Relaxed structures from a DFT study of the reaction Si-H* + Zr(MeCp)2Me(OMe) → Si-Zr(MeCp)2(OMe)* + CH4 (ligand exchange on a hydrogen-ended surface) on Si(100)-(2×1), with one H on each dimer atom

They can include metastable forms, forms that only their symmetry keeps from distorting, and reference structures, such as a clean host or a free molecule. Many lattices were held, and may come from another functional. Learned potentials proposed many of the starting structures, and made any amorphous part.

A slab (14 C, 44 H, 1 O, 56 Si and 1 Zr atoms), relaxed in r2SCAN+rVV10 with the first 32 atoms held:
116
Lattice="10.8715 0 0 0 10.8715 0 0 0 30" pbc="T T F"
H 0.806 0.806 6.006
H 6.239 0.804 6
H 1.912 1.912 6.006
H 7.35 1.914 6
H 3.524 3.524 6.006
H 8.957 3.522 6
H 4.63 4.63 6.006
H 10.068 4.632 6
H 0.804 6.239 6
H 6.242 6.242 6.006
H 7.348 7.348 6.006
H 1.914 7.35 6
H 3.522 8.957 6
H 8.959 8.959 6.006
H 4.632 10.068 6
H 10.066 10.066 6.006
Si 0 0 6.928
Si 5.436 0 6.928
Si 2.718 2.718 6.928
Si 8.154 2.718 6.928
Si 0 5.436 6.928
Si 5.436 5.436 6.928
Si 2.718 8.154 6.928
Si 8.154 8.154 6.928
Si 4.077 1.359 8.287
Si 9.513 1.359 8.287
Si 1.359 4.077 8.287
Si 6.795 4.077 8.287
Si 4.077 6.795 8.287
Si 9.513 6.795 8.287
Si 1.359 9.513 8.287
Si 6.795 9.513 8.287
Si 8.13 0.024 9.644
Si 5.459 2.694 9.642
Si 10.849 2.74 9.643
Si 8.177 5.412 9.641
Si 2.694 5.46 9.644
Si 0.021 8.132 9.643
Si 5.413 8.178 9.642
Si 2.743 10.849 9.64
Si 1.364 1.359 10.913
Si 4.076 4.074 10.915
Si 6.797 6.795 10.913
Si 9.512 9.512 10.918
Si 6.794 1.361 11.085
Si 9.511 4.076 11.081
Si 1.357 6.797 11.083
Si 4.077 9.515 11.082
Si 0.005 0.001 12.226
Si 2.719 2.717 12.233
Si 5.437 5.435 12.224
Si 8.149 8.154 12.232
Si 5.434 0.003 12.485
Si 8.154 2.72 12.485
Si 10.867 5.437 12.48
Si 2.715 8.159 12.481
Si 9.592 1.28 13.714
Si 3.999 1.437 13.73
Si 1.433 4.003 13.718
Si 6.714 4.156 13.724
Si 4.15 6.718 13.708
Si 9.432 6.871 13.721
Si 6.87 9.441 13.724
Si 1.282 9.593 13.725
Si 2.208 0.511 14.948
Si 0.504 2.215 14.936
Si 4.922 3.233 14.94
Si 3.222 4.935 14.933
Si 7.639 5.949 14.941
Si 5.93 7.649 14.928
Si 10.361 8.661 14.934
Si 8.664 10.366 14.934
H 2.581 0.138 16.346
H 0.126 2.603 16.328
H 5.288 2.87 16.339
H 2.848 5.318 16.328
H 8.014 5.578 16.34
H 5.52 8.016 16.316
H 10.738 8.278 16.328
H 8.315 10.745 16.327
H 10.648 0.119 17.228
H 6.042 10.367 17.216
H 6.541 1.176 17.47
H 7.325 7.89 17.838
C 6.142 0.286 17.97
H 5.134 0.532 18.328
C 10.563 10.828 18.313
H 7.193 3.328 18.36
H 0.392 10.026 18.583
O 9.26 10.484 18.647
H 9.917 7.817 18.73
H 0.012 0.883 18.813
H 5.561 2.913 18.896
C 7.159 8.11 18.885
H 5.016 8.729 18.931
C 6.559 3.194 19.241
C 5.943 8.561 19.461
Zr 7.578 10.526 19.636
H 6.478 4.167 19.739
C 9.542 7.553 19.721
H 9.311 2.346 19.829
H 9.597 6.464 19.82
C 8.137 8.025 19.899
C 7.125 2.182 20.179
C 8.494 1.921 20.4
H 10.211 7.988 20.467
C 6.17 8.778 20.832
C 6.395 1.399 21.113
C 7.534 8.472 21.1
H 5.315 1.371 21.195
C 8.618 1 21.47
H 5.444 9.136 21.55
H 9.542 0.606 21.872
C 7.312 0.695 21.923
H 8.024 8.524 22.064
H 7.061 0.025 22.733

A slab (14 C, 44 H, 1 O, 56 Si and 1 Zr atoms), relaxed in r2SCAN+rVV10 with the first 32 atoms held:
116
Lattice="10.8715 0 0 0 10.8715 0 0 0 30" pbc="T T F"
H 0.806 0.806 6.006
H 6.239 0.804 6
H 1.912 1.912 6.006
H 7.35 1.914 6
H 3.524 3.524 6.006
H 8.957 3.522 6
H 4.63 4.63 6.006
H 10.068 4.632 6
H 0.804 6.239 6
H 6.242 6.242 6.006
H 7.348 7.348 6.006
H 1.914 7.35 6
H 3.522 8.957 6
H 8.959 8.959 6.006
H 4.632 10.068 6
H 10.066 10.066 6.006
Si 0 0 6.928
Si 5.436 0 6.928
Si 2.718 2.718 6.928
Si 8.154 2.718 6.928
Si 0 5.436 6.928
Si 5.436 5.436 6.928
Si 2.718 8.154 6.928
Si 8.154 8.154 6.928
Si 4.077 1.359 8.287
Si 9.513 1.359 8.287
Si 1.359 4.077 8.287
Si 6.795 4.077 8.287
Si 4.077 6.795 8.287
Si 9.513 6.795 8.287
Si 1.359 9.513 8.287
Si 6.795 9.513 8.287
Si 8.132 0.024 9.642
Si 5.475 2.68 9.634
Si 10.847 2.738 9.644
Si 2.692 5.461 9.631
Si 0.012 8.14 9.638
Si 5.414 8.178 9.643
Si 8.175 5.415 9.654
Si 2.744 10.849 9.652
Si 1.343 1.348 10.925
Si 4.085 4.066 10.874
Si 6.802 6.815 10.93
Si 9.507 9.521 10.925
Si 6.807 1.353 11.094
Si 9.503 4.057 11.091
Si 1.349 6.8 11.057
Si 4.1 9.522 11.095
Si 2.732 2.717 12.19
Si 5.436 5.415 12.19
Si 10.848 0.002 12.263
Si 8.139 8.2 12.264
Si 2.702 8.162 12.446
Si 8.171 2.679 12.522
Si 10.859 5.444 12.452
Si 5.483 10.862 12.521
Si 4.132 6.708 13.636
Si 4.011 1.44 13.691
Si 1.444 4.013 13.653
Si 6.705 4.136 13.702
Si 9.436 6.886 13.697
Si 1.273 9.571 13.718
Si 9.562 1.212 13.825
Si 6.947 9.493 13.849
Si 2.23 0.501 14.895
Si 0.554 2.216 14.863
Si 4.887 3.251 14.912
Si 3.201 4.954 14.891
Si 7.617 5.957 14.865
Si 5.893 7.636 14.855
Si 10.361 8.65 14.952
Si 8.681 10.391 15.298
H 5.402 7.864 16.242
H 2.613 0.16 16.299
H 7.466 2.313 16.329
H 0.316 2.685 16.255
H 5.218 2.896 16.324
H 9.033 3.129 16.292
H 2.817 5.342 16.284
H 7.982 5.644 16.276
H 10.853 8.116 16.257
C 8.189 2.868 16.93
H 7.788 7.792 16.874
H 7.703 3.798 17.237
H 5.895 9.609 17.505
C 7.654 8.262 17.836
H 1.701 9.272 17.761
H 4.694 1.184 17.957
H 10.846 2.05 18.024
C 8.62 2.109 18.137
H 10.157 7.016 18.164
C 6.645 9.213 18.176
O 10.654 9.73 18.291
Zr 8.857 10.426 18.286
H 3.067 1.608 18.509
C 9.942 1.841 18.578
C 1.133 9.652 18.618
C 4.016 1.163 18.81
H 1.53 10.64 18.882
C 8.43 7.99 18.979
H 3.855 0.131 19.123
C 7.742 1.645 19.148
H 6.664 1.716 19.115
C 9.552 7.015 19.074
H 9.164 6 19.215
H 1.289 8.969 19.463
C 6.816 9.546 19.525
H 4.436 1.738 19.637
C 9.879 1.243 19.857
H 10.206 7.243 19.919
C 7.949 8.834 20.013
H 6.218 10.252 20.084
C 8.519 1.122 20.213
H 10.723 0.903 20.442
H 8.338 8.869 21.023
H 8.139 0.705 21.135

A slab (14 C, 44 H, 1 O, 56 Si and 1 Zr atoms), relaxed in r2SCAN+rVV10 with the first 32 atoms held:
116
Lattice="10.8715 0 0 0 10.8715 0 0 0 30" pbc="T T F"
H 0.806 0.806 6.005
H 6.239 0.804 6
H 1.912 1.912 6.005
H 7.35 1.914 6
H 3.524 3.524 6.005
H 8.957 3.522 6
H 4.63 4.63 6.005
H 10.068 4.632 6
H 0.804 6.239 6
H 6.242 6.242 6.005
H 7.348 7.348 6.005
H 1.914 7.35 6
H 3.522 8.957 6
H 8.959 8.959 6.005
H 4.632 10.068 6
H 10.066 10.066 6.005
Si 0 0 6.928
Si 5.436 0 6.928
Si 2.718 2.718 6.928
Si 8.154 2.718 6.928
Si 0 5.436 6.928
Si 5.436 5.436 6.928
Si 2.718 8.154 6.928
Si 8.154 8.154 6.928
Si 4.077 1.359 8.287
Si 9.513 1.359 8.287
Si 1.359 4.077 8.287
Si 6.795 4.077 8.287
Si 4.077 6.795 8.287
Si 9.513 6.795 8.287
Si 1.359 9.513 8.287
Si 6.795 9.513 8.287
Si 8.129 0.023 9.643
Si 5.46 2.692 9.64
Si 10.849 2.741 9.642
Si 8.177 5.414 9.641
Si 2.695 5.458 9.643
Si 0.02 8.132 9.642
Si 5.413 8.178 9.643
Si 2.743 10.849 9.64
Si 1.364 1.36 10.913
Si 4.077 4.071 10.912
Si 6.796 6.796 10.914
Si 9.509 9.512 10.918
Si 6.792 1.358 11.085
Si 9.51 4.077 11.08
Si 1.358 6.798 11.079
Si 4.079 9.516 11.083
Si 0.005 0.001 12.223
Si 2.723 2.714 12.233
Si 5.438 5.43 12.22
Si 8.146 8.157 12.236
Si 5.434 0.001 12.493
Si 8.152 2.718 12.481
Si 10.869 5.438 12.476
Si 2.716 8.159 12.478
Si 9.592 1.281 13.71
Si 4 1.436 13.739
Si 1.434 4.003 13.711
Si 6.716 4.152 13.722
Si 4.152 6.714 13.7
Si 9.436 6.872 13.719
Si 6.868 9.44 13.737
Si 1.283 9.594 13.721
Si 2.202 0.512 14.949
Si 0.502 2.22 14.93
Si 4.92 3.24 14.942
Si 3.218 4.939 14.927
Si 7.646 5.942 14.934
Si 5.933 7.633 14.927
Si 10.364 8.665 14.932
Si 8.668 10.37 14.936
H 2.562 0.135 16.349
H 0.121 2.619 16.318
H 5.286 2.897 16.348
H 2.843 5.323 16.321
H 8.021 5.574 16.334
H 5.516 7.962 16.319
H 10.744 8.288 16.328
H 8.332 10.758 16.329
H 6.094 9.986 17.016
H 6.195 0.881 17.112
H 10.546 0.286 17.311
H 7.632 2.829 17.533
C 5.946 10.846 17.677
H 4.879 0.022 17.924
H 7.157 7.807 18.037
C 10.385 0.191 18.396
H 9.142 2.97 18.439
C 8.062 3.124 18.495
H 7.883 4.198 18.614
H 9.83 8.07 18.679
O 9.063 10.736 18.657
H 0.198 10.287 18.765
H 10.668 1.149 18.858
H 5.307 2.273 19.065
C 7.068 8.143 19.063
H 4.888 8.585 19.253
Zr 7.311 10.665 19.511
C 7.457 2.358 19.626
C 9.555 7.88 19.719
C 5.87 8.558 19.704
C 6.087 2.026 19.772
H 9.713 6.814 19.917
C 8.135 8.254 19.977
H 10.24 8.439 20.361
C 8.133 1.845 20.76
H 9.199 1.913 20.937
C 5.919 1.315 20.981
C 6.198 8.946 21.016
C 7.604 8.793 21.176
H 4.986 0.928 21.365
C 7.191 1.197 21.595
H 5.511 9.313 21.765
H 8.17 8.995 22.077
H 7.404 0.707 22.534

A slab (14 C, 44 H, 1 O, 56 Si and 1 Zr atoms), relaxed in r2SCAN+rVV10 with the first 32 atoms held:
116
Lattice="10.8715 0 0 0 10.8715 0 0 0 30" pbc="T T F"
H 0.806 0.806 6.005
H 6.239 0.804 6
H 1.912 1.912 6.005
H 7.35 1.914 6
H 3.524 3.524 6.005
H 8.957 3.522 6
H 4.63 4.63 6.005
H 10.068 4.632 6
H 0.804 6.239 6
H 6.242 6.242 6.005
H 7.348 7.348 6.005
H 1.914 7.35 6
H 3.522 8.957 6
H 8.959 8.959 6.005
H 4.632 10.068 6
H 10.066 10.066 6.005
Si 0 0 6.928
Si 5.436 0 6.928
Si 2.718 2.718 6.928
Si 8.154 2.718 6.928
Si 0 5.436 6.928
Si 5.436 5.436 6.928
Si 2.718 8.154 6.928
Si 8.154 8.154 6.928
Si 4.077 1.359 8.287
Si 9.513 1.359 8.287
Si 1.359 4.077 8.287
Si 6.795 4.077 8.287
Si 4.077 6.795 8.287
Si 9.513 6.795 8.287
Si 1.359 9.513 8.287
Si 6.795 9.513 8.287
Si 8.131 0.024 9.644
Si 5.46 2.694 9.642
Si 10.847 2.741 9.641
Si 8.177 5.411 9.64
Si 2.695 5.459 9.643
Si 0.022 8.132 9.643
Si 5.413 8.177 9.641
Si 2.741 10.849 9.641
Si 1.358 1.359 10.913
Si 4.08 4.076 10.916
Si 6.795 6.793 10.912
Si 9.513 9.514 10.919
Si 6.796 1.361 11.085
Si 9.509 4.074 11.082
Si 1.358 6.797 11.082
Si 4.077 9.514 11.08
Si 0.001 0.005 12.233
Si 2.718 2.717 12.225
Si 5.442 5.433 12.23
Si 8.153 8.149 12.227
Si 5.434 0.001 12.48
Si 8.153 2.719 12.491
Si 10.868 5.435 12.477
Si 2.719 8.157 12.481
Si 9.592 1.286 13.73
Si 3.996 1.435 13.719
Si 1.433 4.001 13.711
Si 6.72 4.157 13.733
Si 4.155 6.72 13.714
Si 9.432 6.866 13.72
Si 6.867 9.431 13.714
Si 1.286 9.593 13.723
Si 2.211 0.51 14.948
Si 0.513 2.219 14.941
Si 4.915 3.235 14.925
Si 3.217 4.936 14.927
Si 5.939 7.646 14.939
Si 10.369 8.653 14.93
Si 8.666 10.349 14.918
Si 7.646 5.946 14.952
H 2.591 0.137 16.344
H 0.151 2.62 16.332
H 5.26 2.869 16.324
H 2.843 5.307 16.325
H 8.025 5.583 16.348
H 5.55 8.028 16.329
H 10.736 8.287 16.332
H 8.295 10.7 16.315
H 8.173 2.097 16.694
H 5.895 0.732 17.036
H 10.381 0.565 17.502
H 7.107 3.157 17.622
C 8.033 2.573 17.671
H 8.86 3.278 17.819
H 7.158 9.404 17.907
C 5.955 0.401 18.064
H 3.672 2.184 18.506
C 6.626 10.116 18.523
C 10.232 0.514 18.572
H 5.109 3.165 18.787
H 9.475 9.318 18.88
C 5.367 1.055 19.178
C 4.545 2.303 19.157
H 10.825 2.559 19.246
C 9.752 10.278 19.293
Zr 7.927 1.185 19.491
C 10.472 1.567 19.495
C 6.472 10.052 19.928
H 4.184 2.546 20.159
C 5.691 0.291 20.324
H 6.866 9.284 20.579
C 9.669 10.656 20.662
C 10.155 1.112 20.791
O 7.591 2.6 20.792
H 5.405 0.538 21.34
H 6.543 4.294 21.271
H 9.345 10.026 21.48
C 6.852 3.336 21.709
H 10.085 2.949 21.892
H 5.943 2.8 22.021
C 10.284 1.888 22.059
H 0.424 1.794 22.47
H 7.445 3.549 22.609
H 9.583 1.531 22.817

A slab (14 C, 44 H, 1 O, 56 Si and 1 Zr atoms), relaxed in r2SCAN+rVV10 with the first 32 atoms held:
116
Lattice="10.8715 0 0 0 10.8715 0 0 0 30" pbc="T T F"
H 0.806 0.806 6.005
H 6.239 0.804 6
H 1.912 1.912 6.005
H 7.35 1.914 6
H 3.524 3.524 6.005
H 8.957 3.522 6
H 4.63 4.63 6.005
H 10.068 4.632 6
H 0.804 6.239 6
H 6.242 6.242 6.005
H 7.348 7.348 6.005
H 1.914 7.35 6
H 3.522 8.957 6
H 8.959 8.959 6.005
H 4.632 10.068 6
H 10.066 10.066 6.005
Si 0 0 6.928
Si 5.436 0 6.928
Si 2.718 2.718 6.928
Si 8.154 2.718 6.928
Si 0 5.436 6.928
Si 5.436 5.436 6.928
Si 2.718 8.154 6.928
Si 8.154 8.154 6.928
Si 4.077 1.359 8.287
Si 9.513 1.359 8.287
Si 1.359 4.077 8.287
Si 6.795 4.077 8.287
Si 4.077 6.795 8.287
Si 9.513 6.795 8.287
Si 1.359 9.513 8.287
Si 6.795 9.513 8.287
Si 8.131 0.024 9.643
Si 5.46 2.695 9.642
Si 10.847 2.741 9.642
Si 8.177 5.411 9.641
Si 2.696 5.459 9.643
Si 0.023 8.132 9.642
Si 5.413 8.176 9.642
Si 2.741 10.848 9.641
Si 1.358 1.359 10.912
Si 4.08 4.077 10.916
Si 6.794 6.791 10.914
Si 9.513 9.513 10.917
Si 6.796 1.362 11.084
Si 9.509 4.074 11.082
Si 1.358 6.797 11.082
Si 4.075 9.512 11.08
Si 0 0.004 12.231
Si 2.717 2.717 12.224
Si 5.44 5.432 12.235
Si 8.153 8.148 12.225
Si 5.433 0.001 12.478
Si 8.151 2.72 12.491
Si 10.868 5.435 12.477
Si 2.718 8.155 12.483
Si 9.59 1.285 13.726
Si 3.995 1.434 13.717
Si 1.434 4.001 13.71
Si 6.719 4.154 13.738
Si 4.154 6.719 13.721
Si 9.432 6.866 13.72
Si 6.865 9.43 13.709
Si 1.284 9.593 13.723
Si 2.209 0.511 14.946
Si 0.51 2.219 14.936
Si 4.914 3.228 14.932
Si 3.217 4.931 14.933
Si 5.942 7.648 14.94
Si 10.366 8.655 14.93
Si 8.661 10.351 14.915
Si 7.646 5.946 14.953
H 2.59 0.139 16.341
H 0.143 2.62 16.323
H 5.257 2.847 16.33
H 2.837 5.298 16.33
H 8.027 5.584 16.349
H 5.561 8.036 16.331
H 10.733 8.29 16.332
H 8.284 10.705 16.31
H 8.284 2.115 16.736
H 6.03 0.655 17.236
H 10.436 0.392 17.458
H 7.12 3.11 17.623
C 8.1 2.622 17.691
H 8.853 3.412 17.797
H 7.454 9.43 18.117
C 6.161 0.366 18.271
C 10.395 0.527 18.53
C 6.915 10.135 18.735
H 0.118 2.666 18.782
H 5.124 3.044 18.771
H 3.731 1.975 18.926
C 10.69 1.728 19.231
H 9.746 9.404 19.264
C 5.599 1.033 19.391
C 4.703 2.228 19.365
C 10.03 10.425 19.477
Zr 8.166 1.302 19.561
C 6.838 10.12 20.149
H 4.524 2.605 20.374
C 6.022 0.333 20.546
C 10.52 1.499 20.612
C 10.071 0.161 20.761
O 7.836 2.741 20.831
H 7.31 9.403 20.807
H 6.745 4.399 21.339
H 10.468 3.493 21.397
H 5.779 0.606 21.565
C 10.754 2.485 21.706
H 9.847 10.548 21.704
C 7.156 3.486 21.787
H 0.94 2.506 21.989
H 6.322 2.918 22.224
H 10.175 2.232 22.597
H 7.829 3.781 22.604

A slab (14 C, 44 H, 1 O, 56 Si and 1 Zr atoms), relaxed in r2SCAN+rVV10 with the first 32 atoms held:
116
Lattice="10.8715 0 0 0 10.8715 0 0 0 30" pbc="T T F"
H 0.806 0.806 6.006
H 6.239 0.804 6
H 1.912 1.912 6.006
H 7.35 1.914 6
H 3.524 3.524 6.006
H 8.957 3.522 6
H 4.63 4.63 6.006
H 10.068 4.632 6
H 0.804 6.239 6
H 6.242 6.242 6.006
H 7.348 7.348 6.006
H 1.914 7.35 6
H 3.522 8.957 6
H 8.959 8.959 6.006
H 4.632 10.068 6
H 10.066 10.066 6.006
Si 0 0 6.928
Si 5.436 0 6.928
Si 2.718 2.718 6.928
Si 8.154 2.718 6.928
Si 0 5.436 6.928
Si 5.436 5.436 6.928
Si 2.718 8.154 6.928
Si 8.154 8.154 6.928
Si 4.077 1.359 8.287
Si 9.513 1.359 8.287
Si 1.359 4.077 8.287
Si 6.795 4.077 8.287
Si 4.077 6.795 8.287
Si 9.513 6.795 8.287
Si 1.359 9.513 8.287
Si 6.795 9.513 8.287
Si 8.131 0.026 9.643
Si 5.459 2.696 9.643
Si 10.845 2.742 9.642
Si 8.176 5.413 9.642
Si 2.697 5.459 9.643
Si 0.023 8.13 9.642
Si 5.414 8.175 9.642
Si 2.743 10.848 9.641
Si 1.359 1.359 10.909
Si 4.081 4.079 10.919
Si 6.793 6.791 10.918
Si 9.513 9.514 10.914
Si 6.798 1.366 11.085
Si 9.507 4.074 11.084
Si 1.358 6.794 11.081
Si 4.079 9.513 11.08
Si 0.005 0 12.226
Si 2.711 2.721 12.223
Si 5.445 5.427 12.242
Si 8.149 8.157 12.226
Si 5.439 0.004 12.477
Si 8.152 2.722 12.498
Si 10.866 5.433 12.478
Si 2.721 8.153 12.477
Si 9.597 1.281 13.72
Si 3.997 1.439 13.706
Si 1.427 3.999 13.719
Si 4.154 6.72 13.716
Si 9.43 6.871 13.711
Si 6.873 9.443 13.722
Si 1.288 9.587 13.717
Si 6.721 4.153 13.76
Si 2.221 0.504 14.932
Si 0.514 2.201 14.939
Si 4.903 3.227 14.938
Si 3.213 4.936 14.93
Si 5.935 7.658 14.936
Si 10.37 8.651 14.924
Si 8.679 10.359 14.928
Si 7.646 5.964 14.954
H 2.616 0.132 16.325
H 0.148 2.56 16.338
H 5.21 2.83 16.339
H 2.836 5.308 16.328
H 5.542 8.042 16.325
H 10.74 8.263 16.318
H 8.34 10.733 16.327
H 8.04 5.641 16.355
H 7.642 2.127 16.593
H 6.131 0.148 17.165
H 8.873 3.246 17.211
C 7.909 2.774 17.438
H 7.158 3.569 17.497
H 0.323 10.786 17.574
H 8.021 9.018 17.803
C 6.159 0.225 18.244
H 0.026 4.007 18.359
H 5.03 2.115 18.622
H 6.769 8.091 18.636
C 10.76 10.582 18.564
O 9.537 0.355 18.693
C 7.482 8.915 18.749
H 10.645 9.494 18.66
H 0.741 2.48 18.882
C 5.574 1.266 19.015
C 6.778 10.178 19.119
C 0.288 3.409 19.235
H 0.608 0.049 19.324
Zr 8.118 1.515 19.336
H 8.529 4.71 19.393
H 8.205 8.628 19.517
H 1.054 3.959 19.793
C 9.961 3.158 20.09
C 8.748 3.891 20.065
C 5.838 0.999 20.37
C 6.614 10.682 20.435
C 7.88 3.366 21.048
C 9.831 2.172 21.097
H 5.529 1.602 21.212
H 10.579 1.43 21.348
H 6.882 3.719 21.267
H 6.977 10.204 21.337
C 8.55 2.292 21.686
H 8.157 1.676 22.483

A slab (13 C, 40 H, 1 O, 56 Si and 1 Zr atoms), relaxed in r2SCAN+rVV10 with the first 32 atoms held:
111
Lattice="10.8715 0 0 0 10.8715 0 0 0 30" pbc="T T F"
H 0.806 0.806 6.005
H 6.239 0.804 6
H 1.912 1.912 6.005
H 7.35 1.914 6
H 3.524 3.524 6.005
H 8.957 3.522 6
H 4.63 4.63 6.005
H 10.068 4.632 6
H 0.804 6.239 6
H 6.242 6.242 6.005
H 7.348 7.348 6.005
H 1.914 7.35 6
H 3.522 8.957 6
H 8.959 8.959 6.005
H 4.632 10.068 6
H 10.066 10.066 6.005
Si 0 0 6.928
Si 5.436 0 6.928
Si 2.718 2.718 6.928
Si 8.154 2.718 6.928
Si 0 5.436 6.928
Si 5.436 5.436 6.928
Si 2.718 8.154 6.928
Si 8.154 8.154 6.928
Si 4.077 1.359 8.287
Si 9.513 1.359 8.287
Si 1.359 4.077 8.287
Si 6.795 4.077 8.287
Si 4.077 6.795 8.287
Si 9.513 6.795 8.287
Si 1.359 9.513 8.287
Si 6.795 9.513 8.287
Si 8.129 0.024 9.646
Si 5.465 2.689 9.644
Si 10.845 2.74 9.638
Si 8.174 5.408 9.646
Si 2.694 5.458 9.637
Si 0.018 8.134 9.639
Si 5.417 8.18 9.639
Si 2.746 10.851 9.645
Si 1.351 1.359 10.911
Si 4.078 4.073 10.905
Si 6.798 6.802 10.915
Si 9.51 9.513 10.919
Si 6.798 1.356 11.098
Si 9.492 4.049 11.085
Si 1.355 6.796 11.068
Si 4.108 9.532 11.083
Si 10.858 0.01 12.232
Si 2.716 2.717 12.216
Si 5.435 5.436 12.214
Si 8.149 8.163 12.241
Si 10.853 5.422 12.443
Si 2.732 8.172 12.435
Si 5.47 0.001 12.53
Si 8.154 2.683 12.528
Si 3.998 1.456 13.73
Si 1.404 3.997 13.678
Si 6.693 4.152 13.727
Si 4.146 6.744 13.675
Si 9.437 6.848 13.69
Si 1.307 9.593 13.669
Si 9.567 1.202 13.793
Si 6.949 9.454 13.794
Si 2.204 0.507 14.921
Si 0.5 2.214 14.923
Si 4.837 3.314 14.925
Si 3.151 4.996 14.875
Si 7.636 5.943 14.923
Si 5.932 7.649 14.913
Si 10.43 8.613 14.866
Si 8.733 10.286 15.167
H 6.134 0.652 15.918
H 8.074 2.531 16.028
H 0.065 8.129 16.182
H 2.59 0.104 16.311
H 0.166 2.642 16.313
H 2.777 5.375 16.273
H 8.005 5.56 16.322
H 5.505 7.988 16.306
H 5.092 3.057 16.366
C 6.55 1.086 16.817
C 7.563 2.09 16.875
H 8.899 7.726 17.242
Zr 8.54 0.01 17.937
H 9.543 3.631 18.026
C 6.154 0.798 18.129
C 8.73 8.338 18.117
H 0.779 9.317 18.106
O 10.276 0.832 18.186
H 1.449 0.98 18.16
C 7.777 2.437 18.22
H 6.505 8.457 18.191
H 5.407 0.072 18.421
H 0.591 7.636 18.583
C 7.46 8.705 18.633
C 8.712 3.486 18.719
C 0.592 1.238 18.793
H 8.19 4.444 18.816
H 0.602 2.324 18.948
C 0.342 8.662 18.866
C 6.948 1.593 19.007
C 9.734 8.838 18.986
H 9.12 3.228 19.7
H 0.721 0.744 19.767
H 0.831 8.883 19.818
C 7.672 9.448 19.813
C 9.072 9.54 20.021
H 6.874 1.619 20.087
H 6.906 9.87 20.448
H 9.562 10.052 20.84

A slab (13 C, 40 H, 1 O, 56 Si and 1 Zr atoms), relaxed in r2SCAN+rVV10 with the first 32 atoms held:
111
Lattice="10.8715 0 0 0 10.8715 0 0 0 30" pbc="T T F"
H 0.806 0.806 6.005
H 6.239 0.804 6
H 1.912 1.912 6.005
H 7.35 1.914 6
H 3.524 3.524 6.005
H 8.957 3.522 6
H 4.63 4.63 6.005
H 10.068 4.632 6
H 0.804 6.239 6
H 6.242 6.242 6.005
H 7.348 7.348 6.005
H 1.914 7.35 6
H 3.522 8.957 6
H 8.959 8.959 6.005
H 4.632 10.068 6
H 10.066 10.066 6.005
Si 0 0 6.928
Si 5.436 0 6.928
Si 2.718 2.718 6.928
Si 8.154 2.718 6.928
Si 0 5.436 6.928
Si 5.436 5.436 6.928
Si 2.718 8.154 6.928
Si 8.154 8.154 6.928
Si 4.077 1.359 8.287
Si 9.513 1.359 8.287
Si 1.359 4.077 8.287
Si 6.795 4.077 8.287
Si 4.077 6.795 8.287
Si 9.513 6.795 8.287
Si 1.359 9.513 8.287
Si 6.795 9.513 8.287
Si 8.129 0.024 9.646
Si 5.465 2.689 9.644
Si 10.845 2.74 9.639
Si 8.174 5.408 9.646
Si 2.694 5.458 9.637
Si 0.018 8.134 9.639
Si 5.417 8.18 9.639
Si 2.746 10.851 9.645
Si 1.351 1.359 10.911
Si 4.078 4.074 10.905
Si 6.798 6.803 10.916
Si 9.509 9.513 10.919
Si 6.798 1.356 11.098
Si 9.493 4.05 11.085
Si 1.356 6.796 11.068
Si 4.107 9.532 11.083
Si 10.857 0.01 12.232
Si 2.716 2.717 12.216
Si 5.434 5.437 12.214
Si 8.148 8.164 12.242
Si 10.852 5.423 12.444
Si 2.731 8.172 12.436
Si 5.469 0.001 12.529
Si 8.155 2.684 12.528
Si 3.997 1.456 13.729
Si 1.404 3.998 13.678
Si 6.693 4.152 13.726
Si 4.145 6.744 13.675
Si 9.437 6.849 13.692
Si 1.305 9.593 13.67
Si 9.566 1.203 13.793
Si 6.947 9.455 13.796
Si 2.205 0.507 14.92
Si 0.5 2.214 14.922
Si 4.838 3.313 14.924
Si 3.152 4.995 14.876
Si 7.636 5.943 14.923
Si 5.931 7.648 14.913
Si 10.426 8.617 14.869
Si 8.728 10.291 15.169
H 6.117 0.663 15.957
H 8.069 2.531 16.032
H 0.062 8.132 16.185
H 2.592 0.102 16.309
H 0.167 2.642 16.312
H 2.777 5.375 16.274
H 8.006 5.559 16.322
H 5.504 7.984 16.307
H 5.093 3.056 16.365
C 6.547 1.1 16.848
C 7.568 2.097 16.888
H 8.898 7.729 17.245
Zr 8.542 0.013 17.939
H 9.58 3.623 18.01
H 1.46 0.984 18.126
C 8.725 8.341 18.119
H 0.764 9.301 18.091
C 6.167 0.821 18.167
O 10.291 0.813 18.173
C 7.804 2.448 18.228
H 6.499 8.461 18.184
H 5.419 0.102 18.472
H 0.589 7.633 18.623
C 7.452 8.709 18.63
C 8.754 3.49 18.712
C 0.61 1.21 18.78
H 8.243 4.454 18.81
C 0.334 8.667 18.873
C 6.979 1.613 19.03
H 0.61 2.29 18.974
C 9.725 8.84 18.992
H 0.758 0.683 19.732
H 9.169 3.232 19.69
H 0.825 8.92 19.816
C 7.66 9.449 19.811
C 9.059 9.542 20.025
H 6.924 1.642 20.111
H 6.892 9.872 20.443
H 9.545 10.054 20.847
